Formula; Space group; Case; Method; Remark; Result; experiment
GaAl2PAs2; I-4m2; +3.6% (001) biaxial strain; PBEsol on HSE06 bands+SOC; -; "electron mobility at 300 K (mean over directions) 835.9 cm²/(V s); electron mobility at 300 K (in the strained plane, on average) 967.7 cm²/(V s); electron mobility at 300 K (normal to the strained plane) 572.2 cm²/(V s); hole mobility at 300 K (mean over directions) 483.0 cm²/(V s); hole mobility at 300 K (in the strained plane, on average) 365.3 cm²/(V s); hole mobility at 300 K (normal to the strained plane) 718.4 cm²/(V s)"; -
Ag5Sn; P-62m; -; DFT (r2SCAN); -; "lattice constant a 5.108 Å; lattice constant c 4.844 Å; density 9.984 g/cm³; mean distance to the nearest neighbour 2.942 Å; shortest distance from Ag to its first shell of neighbours 2.935 Å; longest distance from Ag to its first shell of neighbours 2.977 Å"; -
Nb2MoZn; P4/mmm; -; hybrid DFT (HSE06); doubtful: it includes the strain energy of another functional's geometry; formation energy -0.09 eV/atom; -
Zr2CAs; R3m; -; PET-MAD-S 1.6 (machine-learned potential); -; volume 16.4 Å³/atom; -
In2AsBi; I-42d; -; rev-vdW-DF2; -; formation energy -0.04 eV/atom; -
RbCs2P; Fm-3m; -; DFT-LDA; -; theoretical smallest direct gap 1.218 eV; -
orthorhombic HgO; -; -; rVV10; -; formation energy -0.41 eV/atom; formation enthalpy -91 kJ/mol (red, orthorhombic)
Y2AlInO6; Cm; (100) in-plane biaxial strain of -3%, no out-of-plane cell relaxation; PET-MAD-S 1.6 (machine-learned potential); without LO-TO splitting; highest zone-center phonon frequency 805 cm-1; -
Fr2RbK3H6; Cm; -; r2SCAN+rVV10; -; volume 26.2 Å³/atom; -
ordered Cd0.2Zn0.8Te; P3m1; -; DFT (PBEsol); -; formation energy -0.38 eV/atom; -
Rb2TeS2; Cmc2_1; -; DFT (r2SCAN); -; theoretical smallest direct gap 1.429 eV; -
NiAs-type SnCu; -; +4.5% shear, axes [0001] and [11-20]; DFT (r2SCAN); -; "mean distance to the nearest neighbour 2.582 Å; shortest distance from Sn to its first shell of neighbours 2.657 Å; longest distance from Sn to its first shell of neighbours 2.743 Å"; -
ZrPtCuAl; F-43m; -; DFT (PBEsol); -; bulk modulus 169 GPa; -
L12 ScRh3; -; at the lattice parameters of TaRh3; rVV10; -; lowest optical phonon at the zone centre (negative if imaginary) 157.1 cm⁻¹; -
LaScGa2; P4/mmm; -1% uniaxial deformation along [001]; DFT (r2SCAN); -; lowest optical phonon at the zone centre (negative if imaginary) 83.42 cm⁻¹; -
Ag2ZnSiS2Te2; C2; -; DFT (r2SCAN); -; mean electron effective mass 0.16 m_e; -
MgCdGe2P3As; P1; -; DFT (r2SCAN); -; static dielectric constant 12.3; -
Sc6Al2CN; Fm-3m; -1.2% uniaxial deformation along [111]; DFT (r2SCAN); -; "resistivity from phonons at 300 K (in the basal plane) 21.52 μΩ cm; resistivity from phonons at 300 K (along c) 21.67 μΩ cm; electron-phonon coupling constant λ 0.104; electrons' mean free path at 300 K 14.66 nm"; -
WRu3; I4/mmm; -; MACE-MPA-0 (machine-learned potential); without LO-TO splitting; highest zone-center phonon frequency 152 cm-1; -
TiTa2W; C2; -; DFT-LDA; doubtful: it includes the strain energy of another functional's geometry; energy of mixing from TiW3 and TiTa3 in the Immm structure -34.91 meV/atom; -
Sc3IrGaAl2Ge2; Amm2; -; DFT (PBEsol); -; theoretical band gap 0.00 eV; -
ordered Ta3Te1.5S0.5; Amm2; -1% uniaxial deformation along [010]; r2SCAN+D3(BJ); -; lowest optical phonon at the zone centre (negative if imaginary) 40.86 cm⁻¹; -
Cd2Hg4STe5; P3m1; +0.5% uniaxial deformation along [1-100]; Stillinger-Weber (force field); -; "energy relative to the unstrained cell 0.122 meV/atom; uniaxial stress, positive in tension 0.247 GPa"; -
LuSbI6; C2; +2% (001) biaxial strain; rVV10; without LO-TO splitting; highest zone-center phonon frequency 147 cm-1; -